Zr4CoNi (I422) was studied in N12, where its DOS within ~0.4 eV of E_F equals 1.249 states/eV per atom. Within PBEsol, a neutral manganese-on-iron antisite in orthorhombic FeMnB2 (Amm2, orthorhombic) (calculated in a cell of 24 atoms) is found to have a DOS within ~0.4 eV of E_F of 0.621 states/eV per atom, a spin polarisation of the electronic states near the Fermi level of -16.22 %, a total magnetization of the cell of 18.31 μ_B and a largest atomic spin magnetic moment of 1.613 μ_B. Within SG4, hexagonal Co3IrNb2 (P63/mmc, hexagonal) is found to have a DOS within ~0.4 eV of E_F of 1.314 states/eV per atom. A cerium substitutional on titanium in C54-TiSi2 (1 of 12 replaced) was studied in PBEsol, where its DOS within ~0.4 eV of E_F equals 0.493 states/eV per atom.